Calculations on a 2D form of Mo2S2SeTe (in-plane ε_xx = ε_yy = +0.8%) with r2SCAN meta-GGA yield an electron effective mass m* of 0.50 m_e.